First-principles data

## amorphous InGaZnO4 (cooled at 3 K/ps), Zn atom (bonded to 4 O; 2.57 Å from the defect) at interstitial H (charge -1; as a hydroxyl; nearest metals Zn at 2.3 Å, Zn at 2.6 Å, Zn at 2.6 Å, In at 2.7 Å and Zn at 2.9 Å)
DFT-r2SCAN results
remark: such values missed their lab check; a learned potential made the glass; metals trap two of the electrons, and in HSE06 such forms are almost never as stable as charge +1; includes a lasting rearrangement of the glass
⁶⁷Zn quadrupole coupling constant (C_Q): 20.0 MHz
asymmetry parameter η of the electric field gradient tensor: 0.71